orthorhombic Mo2RhAl (Pmmm, #47) was studied in DFT (LDA) (remark: doubtful: it includes the strain energy of another functional's geometry), where its formation energy equals -0.2 eV per atom. Within DFT (LDA), trigonal PbAl2ZrO6 (P-3m1, #164) (remark: doubtful: it includes the strain energy of another functional's geometry) is found to have a formation energy of -2.8 eV per atom. Within DFT (LDA), monoclinic Sr2CdPbS4 (P2/m, #10) is found to have a formation energy of -1.5 eV per atom. Within RPA@r2SCAN, monoclinic ZnAl2GeN4 (Pm, #6) is found to have a formation energy of -0.9 eV per atom. Within MACE-MPA-0 (machine-learned potential), Ge2AlGa3O8 (P1) is found to have a formation energy of -2.0 eV per atom. Within PET-OMAD-S (machine-learned potential), orthorhombic Ti3TaNb2W3Al3 (Cmm2, #35) is found to have a formation energy of -0.2 eV per atom. Within DFT-PBEsol, orthorhombic BaGe2F6 (Immm, #71) is found to have a formation energy of -2.5 eV per atom. tetragonal Li2Cu2TiS4 (I-42m, #121) was studied in DFT-r2SCAN, where its formation energy equals -1.2 eV per atom. Within vdW-DF2, tetragonal CdY2ScN (P4/mmm, #123) is found to have a formation energy of -0.9 eV per atom. monoclinic MgAgScTe3 (Cm, #8) was studied in vdW-DF, where its formation energy equals -0.8 eV per atom. cubic LiYNiSi (F-43m, #216) was studied in DFT-r2SCAN, where its formation energy equals -0.5 eV per atom. orthorhombic VNiIrPt (Pmmm, #47) was studied in r2SCAN+rVV10, where its formation energy equals -0.4 eV per atom.